Computed values

HSE06 predicts that As2TeS2 (#34) has a calculated energy band gap of 1.87 eV.

r²SCAN gives the (121) surface plane of BeGaAlO4 (#62) an E_surf of 1.87 J/m2.

r²SCAN gives La6TiRu2N9 (#71) a calculated density of 7.19 g/cm3, an energy above the lowest-energy combination of other phases of 38 meV/atom, an E_coh of 5.94 eV atom⁻¹ and a N(E_F) of 0.11 per eV per atom.

DD-r2SCANH with spin-orbit coupling predicts that ilmenite-type sodium niobate has an E_g^dir − E_g (DD-r2SCANH) of 0.00 eV.

HSEsol predicts that CdAu2SnS4 (#15) has a magnetization M of 0.00 Bohr magnetons per atom.

HSE06 predicts that CsIn3Te4 (C2/c) has a calculated direct gap E_g^dir of 1.63 eV and a calculated band gap in the presence of spin-orbit coupling of 1.51 eV.

Boltzmann equation in PET-MAD, on a structure that the potential relaxed and DFT didn't gives Zn4BiSb7 (#4) (temperature: 300) an average κ_L at 300 K (MLIP, BTE) of 4.35 W m-1 K-1, a phonon thermal conductivity in the direction of highest conductivity at 300 K from Boltzmann transport calculations with an ML potential of 4.81 W m-1 K-1, a lattice contribution to the thermal conductivity at 300 K, minimized over direction (Boltzmann equation, ML interatomic potential) of 3.51 W m-1 K-1, a ratio of maximum to minimum directional lattice thermal conductivity at 300 K from the Boltzmann transport equation with a machine learning interatomic potential of 1.37, an average lattice thermal conductivity without isotope scattering at 300 K from the Boltzmann transport equation with a machine-learned interatomic potential of 4.38 W m-1 K-1 and a MLIP-BTE average phonon linewidth normalized by frequency at 300 K of 0.92 %.

r2SCAN+U predicts that Li2TiMoO6 (#146) has a magnetization M of 0.00 Bohr magnetons per atom.